Computed values

rVV10 predicts that a neutral native Te interstitial (Te_i) in trigonal ordered HfSe1.75Te0.25 (P3m1) (36-atom cell, from the pure elements) has an E_form of 2.48 eV.
PBEsol gives a neutral Ir monovacancy (V_Ir) (site 2 of 2) in tetragonal Al2CuIr2CrZr2 (P-4m2) (32-atom cell, from the pure elements) an E_form of 2.56 eV.
PBEsol gives a neutral Mn monovacancy (V_Mn) in trigonal MnNaRb2H6 (P-3m1) (60-atom cell, from the pure elements) an E_form of 1.99 eV.
LDA predicts that neutral antisite Se on the Hg sublattice (Se_Hg) (site 1 of 2) in trigonal ZnHgCdSe3 (P3m1) (36-atom cell, from the pure elements) has an E_form of 1.64 eV.
WC predicts that a neutral native Co interstitial (Co_i) in trigonal Al2CuNiCo (P3m1) (30-atom cell, from the pure elements) (remark: doubtful: it includes the strain energy of another functional's geometry) has an E_form of -1.37 eV.
MACE-MPA-0 (machine-learned potential) predicts that a neutral Sb monovacancy (V_Sb) in triclinic SbN2Te2 (P-1) (35-atom cell, from the pure elements) (remark: doubtful: it includes the strain energy of another functional's geometry) has an E_form of 0.26 eV.
r2SCAN+SOC gives neutral antisite Nb on the W sublattice (Nb_W) in trigonal WNb5C3 (P3m1) (36-atom cell, from the pure elements) (remark: doubtful: it includes the strain energy of another functional's geometry) an E_form of -0.90 eV.
PBEsol predicts that a neutral Ba interstitial in Na2Ba2UO2S4 (P-1) (44-atom cell, from the pure elements) has an E_form of -1.86 eV.
r2SCAN predicts that neutral antisite Pt on the Ga sublattice (Pt_Ga) (8-fold site) in tetragonal Ga3Pt4MgSr2 (P-4m2) (40-atom cell, from the pure elements) has an E_form of 0.34 eV.
PBEsol gives a neutral W monovacancy (V_W) (site 2 of 3) in trigonal Al2W3Ti3C4 (P3m1) (48-atom cell, from the pure elements) an E_form of 0.72 eV.
r2SCAN+rVV10 predicts that a neutral P monovacancy (V_P) (site 1 of 4) in orthorhombic Al3Ga4P4As3 (Imm2) (28-atom cell, from the pure elements) (remark: doubtful: it includes the strain energy of another functional's geometry) has an E_form of 4.56 eV.
PBEsol gives a neutral K monovacancy (V_K) (site 1 of 2) in trigonal Ta2ZrK3O9 (P-3m1) (45-atom cell, from the pure elements) an E_form of 4.69 eV.
MACE-MPA-0 (machine-learned potential) predicts that a neutral Ga monovacancy (V_Ga) in trigonal Al5Ga (P-3m1) (24-atom cell, Ga-rich) has an E_form of 0.37 eV.
r2SCAN predicts that a neutral As monovacancy (V_As) (site 5 of 8) in monoclinic ordered Ga0.375Al0.625As (Pm) (64-atom cell, from the pure elements) has an E_form of 4.46 eV.
r2SCAN+rVV10 gives a neutral Nb vacancy (4-fold site) in Nb3Ge2 (P4/mbm) (30-atom cell, Ge-rich) (remark: doubtful: it includes the strain energy of another functional's geometry) an E_form of 1.12 eV.
PBEsol predicts that a neutral S monovacancy (V_S) (site 3 of 3) in hexagonal GaCoLa3S7 (P6_3) (24-atom cell, from the pure elements) (remark: doubtful) has an E_form of 2.64 eV.